Simulation summary

CCSD(T)//ωB97X-D3(BJ) run on gaseous ZrCl(NH2)3, name: triamidochlorozirconium (remark: not checked against measurements) finished: vertical IP = 9.67 eV, adiabatic ionisation potential (AIP) = 8.70 eV
ωB97M-V//ωB97X-D3(BJ) run on gaseous ZrF2Cl, name: chlorodifluorozirconium finished: vertical IP = 8.15 eV
CCSD(T)//ωB97X-D3(BJ) run on gaseous RhBr2, name: rhodium dibromide (remark: not checked against measurements) finished: vertical IP = 9.71 eV, electron affinity (vertical) = 3.46 eV, AEA = 3.54 eV, VDE of the anion = 3.63 eV
PBE0-D3(BJ)//ωB97X-D3(BJ) run on gaseous CF2Br2, name: dibromodifluoromethane finished: vertical IP = 10.71 eV, adiabatic ionisation potential (AIP) = 10.39 eV
ωB97M-V//ωB97X-D3(BJ) run on gaseous nPrNH2, name: propylamine finished: vertical IP = 9.35 eV, adiabatic ionisation potential (AIP) = 8.63 eV
ωB97M-V//ωB97X-D3(BJ) run on gaseous NiCp(OH), name: (cyclopentadienyl)(hydroxo)nickel (remark: not checked against measurements; spin-contaminated) finished: vertical IP = 8.45 eV, adiabatic ionisation potential (AIP) = 8.20 eV
ωB97M-V//ωB97X-D3(BJ) run on gaseous PtOBr, name: bromooxoplatinum (remark: not checked against measurements; a ground state's spin is unsure; spin-contaminated) finished: vertical IP = 10.19 eV, adiabatic ionisation potential (AIP) = 10.21 eV, electron affinity (vertical) = 2.98 eV, AEA = 3.58 eV
ωB97M-V//ωB97X-D3(BJ) run on gaseous GaCl2(OH), name: dichloro(hydroxo)gallium (remark: not checked against measurements) finished: vertical IP = 11.97 eV, adiabatic ionisation potential (AIP) = 11.18 eV, electron affinity (vertical) = 0.18 eV, AEA = 1.52 eV, VDE of the anion = 2.89 eV